r2SCAN on r2SCAN+rVV10 geometries run on α-cristobalite SiO₂ (101) with silanol number α_OH = 4.9 nm⁻² (single silanols), O atom (in C12H21O5Ti; bonded to O and C; one of 2 alike) of the adsorbed product of the step O-Ti(C5Me5)(OMe)2* + O3 → O-Ti(OMe)2(C5Me5O3)* (earlier: Ti(C5Me5)(OMe)3 binds at O-H and loses OMe as MeOH), coverage 0.61 per nm² (remark: the product may have lower forms) finished: ground-state q_Bader(O) = -0.52 e, spread of the O 1s initial-state shifts across like atoms (highest minus lowest) = 0.16 eV
DFT-HSE06 run on bixbyite indium(III) oxide, Mo_In-Mg_In, charge +1, spin 1/2, on the In site with 6 O at a mean 2.18 Å and the In site with 6 O at a mean 2.19 Å, about C1 symmetry, nucleus: Mo with 6 O at 1.81 to 2.20 Å, part of the defect and with the most spin finished: Voronoi spin population of the atom = 0.819 electrons, net s-electron spin within the atom's projector augmented-wave sphere = 0.004 electrons, d-projected spin magnetization within the atom's PAW sphere = 0.758 electrons, atomic f spin population ρ_f (PAW sphere) = 0.001 electrons
HSE06 + one-dimensional multiphonon theory run on ordered Hf₀.₅Zr₀.₅O₂ [Pc], C_O, on the O site with 1 Hf + 2 Zr neighbours at a mean 2.11 Å, net spin 1 μB at charge +1 and 0 μB at charge 0, in a metastable form at charge +1 (remark: one charge is never the lowest (negative U); other routes probably dominate; depends on where the coupling is taken; such values missed their lab check badly, and real capture can be far faster) finished: direct MPE electron capture cross section at 300 K (initial charge +1) = 1.2e-19 cm², direct MPE electron capture cross section at 150 K (initial charge +1) = 2.8e-20 cm², direct MPE electron capture cross section at 450 K (initial charge +1) = 7e-19 cm², direct multiphonon rate coefficient for electron capture at T = 300 K into the defect with initial charge q = +1 = 1e-12 cm³/s, E_σ for electron capture near 300 K, initial charge state q = +1 = 0.09 eV
RPBE run on regular Ge-Ge bond near the Ge(001)/GeO₂ interface (nitrided GeO₂), 1.1 Å into the Ge from interface 2, total charge 0, reaction: among the atoms of Ge-Ge + NH3, a step that breaks Ge-N, Ge-Ge and N-H and forms Ge-H, Ge-H, Ge-O and Ge-N (remark: one path at one site in one model; a more direct path may be much lower; an end point may not be fully relaxed; more than one step, with one saddle converged; the path dips below its start; not checked against measurements) finished: activation barrier in the forward direction = 1.66 eV